Calculated properties

crystal  system  method  remark  result
a parallel bilayer of CdI2-type ZnCl2 on HfS2 sliding from AbC AbC to AbC BcA stacking  sites lettered from the bottom, anions in capitals, strained to a common lattice  rev-vdW-DF2  not checked against measurements; this method probably binds layers somewhat too strongly  E_bind in the AbC AbC stacking 15.47 meV Å⁻²; barrier to interlayer sliding from the AbC AbC stacking order 16.45 meV per unit cell; area-normalised sliding barrier from the AbC AbC stacking 1.473 meV Å⁻²; sliding barrier relative to AbC BcA stacking 6.45 meV per unit cell
monolayer SnS2 on a polar monolayer of α-In2Se3-type In2Te3  2×2 on √3×√3 cells, rotated by 30°, the polar layer strained to fit, the polar layer's dipole towards SnS2, which lies on its fourfold side  r2SCAN+rVV10  not checked against measurements; rough, as the gap is nearly or fully closed  interlayer binding energy per unit area 12.74 meV Å⁻²; spacing of the atomic planes bounding the van der Waals gap 3.570 angstrom; electrostatic potential step ΔV (upper minus lower vacuum) 0.413 V; Δn_e (polar layer → SnS₂) 14.52 ×10¹² cm⁻²